Crystal & Theory & Separation work [J m⁻²] & Shortest film–substrate distance [angstrom] & Interfacial dipole energy [eV] \\
\hline
NdSF (001) deposited on InN (10$\bar{1}$0) & r2SCAN+rVV10 & 0.89 & 2.49 & 1.59 \\
RbSmS$_2$ (10$\bar{1}$4) deposited on AlO$_2$H (100) & r2SCAN+rVV10 & 0.63 & 2.25 & -0.11 \\